Calculated properties

According to DFT-r2SCAN, the sulfur–phosphorus complex (S_N–P_N) in α-GaN (charge state +1) has a Bader atomic charge at a single Ga site (distance to defect centre: 1.5 Å) of 1.35 e, a Ga Bader charge (mean of 2 atoms, 2.7 Å from defect centre) of 1.46 e, a Ga Bader charge (mean of 2 atoms, 2.8 Å from defect centre) of 1.56 e, a Bader atomic charge at a single N site (distance to defect centre: 2.9 Å) of -1.60 e, a N Bader charge (mean of 3 atoms, 3.6 Å from defect centre) of -1.60 e and a Bader atomic charge of a single gallium atom located 3.7 Å from the centre of the defect, ranked 3rd highest by value of 3 types at that distance of 1.44 e.
At the DFT-r2SCAN level, a vacancy of P next to interstitial H in zinc-blende GaP (F-43m) (charge +2, atom: Ga with 3 P at 2.29 to 2.30 Å, 2.8 Å from the defect) shows a ground-state partial charge on gallium from Bader analysis of 0.76 e and a shift in the QTAIM atomic charge of Ga from its value in the defect-free crystal of -0.04 e.
According to DFT-r2SCAN, vacancy-mediated migration of gallium in WC (P-6m2) (occupying the W lattice site, associated with a missing W atom) has a Q_B(Ga, TS) from Bader charge analysis of 1.16 e, a Ga magnetic moment at the saddle point of 0 Bohr magnetons, a relaxation volume ΔV_rel at the transition state of 1.4 Å³, a closest Ga-C contact in the saddle-point configuration of 2.22 Å and a closest Ga-W contact in the saddle-point configuration of 2.77 Å.
At the DFT-r2SCAN level, gallium at the nitrogen position (Ga_N) in TiAlN2 (I4_1/amd) (chemically ordered alloy) shows a partial charge on gallium from Bader analysis of -1.88 e, a μ(Ga) of 0 Bohr magnetons, a V_rel of 15.8 Å³, a minimum Ga-Al distance of 2.23 Å and a minimum Ga-Ti distance of 2.23 Å.
At the DFT-r2SCAN level, an Ga atom dissolved interstitially in amorphous Y2O3 (q = +3, average of the lowest-energy sites of the cells) (remark: a learned potential made the glass) shows a Bader partial charge of gallium of 1.92 e and a net magnetic moment (spin) of 0.0 Bohr magnetons.
According to r2SCAN on r2SCAN+rVV10 geometries, a surface Ga atom (bonded to 3 As, and to F of the adsorbate; 0.2 Å below the adsorbate-free surface's top heavy atom) beside reacted XeF2 (split into Xe (with no bond to the surface), F (on Ga) and F (on As)) on bare GaAs(110) (coverage 0.74 per nm²) (remark: other products may be lower) has an initial-state Bader charge of Ga (no core hole) of 1.07 e and a QTAIM charge of Ga in the presence of the core hole, including the hole's charge of 1.09 e.